| Crystal | Symmetry | Method | Result |
|---|---|---|---|
| Ag2Cr2VS6 | C2/m | r2SCAN meta-GGA | V_zz at the Cr nucleus 1.90 ×10²¹ V/m²; Cr quadrupolar asymmetry parameter η_Q 0.68; abs(C_Q) for Cr 6.91 MHz; highest zero-field quadrupole resonance frequency of the Cr nuclei 3.71 MHz; V_zz at the V nucleus 5.36 ×10²¹ V/m²; V quadrupolar asymmetry parameter η_Q 0.09 |
| Mg4Pt2In5 | P2/m | r2SCAN meta-GGA | nearest-neighbour bond length d(Mg–Pt) 2.67 Å; nearest-neighbour bond length d(Pt–In) 2.77 Å; d_NN(In–In) 3.03 Å |
| Y4NiAl | F-43m | r2SCAN meta-GGA | bare intraband plasma frequency ħω_p 1.61 eV; lowest plasmon excitation energy 12.58 eV; percentage of solar radiation absorbed by an opaque slab 43 %; visible transmittance T_vis at a film thickness of 10 nm 22 %; avg. Im ε_inter for λ from 800 to 2500 nm 35 |
| Y2Ni3PdGe4 | P-4m2 | r2SCAN meta-GGA | bare intraband plasma frequency ħω_p 4.79 eV; lowest principal unscreened plasma frequency 4.10 eV; lowest plasmon excitation energy 16.29 eV; Q_LSP (−ε′/ε″) at 633 nm 0.33; percentage of solar radiation absorbed by an opaque slab 42 %; visible transmittance T_vis at a film thickness of 10 nm 35 % |
| CoHfF6 | C2/m | r2SCAN+U+rVV10 | in-plane electron effective mass 16 m_0; electron density-of-states effective mass 23 m_0; conduction band effective density of states N_c at 300 K 2.8e+21 cm⁻³; energy separation to the next conduction band of the same spin 0.87 eV; hole effective mass m_h* 37 m_0; in-plane hole effective mass 25 m_0 |
| Ca2PdIn | R3m | r2SCAN+rVV10 | E_f -0.48 eV per atom |
| Ba2ZnPaO6 | Fm-3m | r2SCAN meta-GGA | spontaneous magnetization 0.076 T; spin polarization at the Fermi level -46 % |
| Ca2Pt2InSn3 | Cm | r2SCAN meta-GGA | elastic shear modulus 35.7 GPa; elastic modulus 92.2 GPa; Poisson ratio (ν) 0.29; volumetric mass density 8.58 g cm⁻³; K 71.0 GPa; universal anisotropy index A^U 0.99 |
| Ca2V2O7 | C2/m | r2SCAN meta-GGA | stiffness matrix element C11 145 GPa; stiffness matrix element C12 53.1 GPa; stiffness matrix element C13 65.8 GPa; stiffness matrix element C22 99.5 GPa; stiffness matrix element C23 67.8 GPa; stiffness matrix element C33 115 GPa |
| ZnInGa | C2/m | r2SCAN meta-GGA | mean Bader basin volume V_Bader of Zn 16.8 Å3; mean Bader basin volume V_Bader of In 22.9 Å3; mean Bader basin volume V_Bader of Ga 19.9 Å3 |
| KTlRuCl6 | C2 | r2SCAN+rVV10 | energy above hull (E_hull) 100 meV per atom; cohesive energy of the solid 3.19 eV per atom; volumetric mass density 3.47 g cm⁻³; energy of formation including the spin-orbit interaction -1.187 eV per atom |
| Zr4GaGeC2 | P-6m2 | r2SCAN meta-GGA | E_f -0.87 eV per atom |